Calculated properties

At the DFT (r2SCAN) level, cubic BaSrCaFeO$_6$ (F$\bar{4}$3m, cubic) shows an average iron spin moment with its induced spin polarisation included of 3.99 Bohr magnetons. At the DFT (r2SCAN) level, Cs3NaOs2O8 (P-3m1) shows an average osmium spin moment with its induced spin polarisation included of 2 Bohr magnetons. At the DFT (r2SCAN) level, cubic Ra$_2$SrRuO$_6$ (Fm$\bar{3}$m, cubic) (remark: With all its spins parallel, the crystal lies 11 meV per spin above this order in r2SCAN, which is far more than in the model. So its spins don't follow the model, and none of these values can be relied on) shows an average ruthenium spin moment with its induced spin polarisation included of 1.92 Bohr magnetons. At the DFT (r2SCAN) level, tetragonal TiV$_2$Al (P4/mmm, tetragonal) (remark: With all its spins parallel, the crystal lies 62 meV per spin above this order in r2SCAN, which is far less than in the model. So its spins don't follow the model, and none of these values can be relied on) shows an average vanadium spin moment with its induced spin polarisation included of 1.47 Bohr magnetons.